Simulation summary

compound, symmetry, system, functional, remark, average electron effective mass [m₀]
CS2, R-3m, -, OFR2, doubtful, 1.50
Pb2CdS2Se, Imm2, [001]–[100] shear strain: +0.75%, TASK, doubtful, 0.26
C7H6ClNO2, P-1, at 6 GPa, r2SCAN+D3(BJ), doubtful: the cell isn't fully relaxed, 3.67
C6H6AlIO2, P-1, -, LDA, doubtful, 4.50
CuBSSe, Cc, under 16 GPa pressure, HSE, -, 0.37
CuPS3, P4_2/mnm, -, PBEsol+D3, -, 1.99
Al5GaN5As, P1, "+2.4% biaxial strain in the (001) plane, other dimensions held", r²SCAN, -, 0.24
RbCuC2, P4_2/mmc, -, LDA, doubtful: it relaxed to a cell whose proportions differ from the given one's by over 8%, 0.33
Mg2TaN3, C2/c, uniaxial [010] strain of -0.75%, r²SCAN, -, 0.61
Mg4SSe3, Amm2, ε_biax = +3.6% in the (001) plane, HSE, -, 0.22
MgBi4O8, P-1, -, r2SCAN+D3(BJ), -, 0.62
Ga6AlPSb6, Imm2, "(001) in-plane biaxial strain of -3%, no out-of-plane cell relaxation", r2SCAN+rVV10, -, 0.27